Simulation summary

At the r2SCAN+rVV10 level, the reaction ZrCl4 → ZrCl3* + Cl* (dissociative adsorption) on pristine α-quartz SiO$_2$(0001) reconstructed to close the surface with siloxane bridges (periodic cell with a 1.44 nm² cross section) (remark: another bond may react more easily; may be largely strain) shows a length of the new Zr-O bond in the product of 2.01 Å and a length of the new Cl-Si bond in the product of 2.07 Å.